DFT results

[PBEsol] O diffusion along the Σ17 (410)[001] symmetric tilt grain boundary in fcc Cu (remark: the same calculation in r2SCAN missed its lab check): Em(O_i) along [001] = 0.38 eV, Em(O_i) along [1-40] = 1.31 eV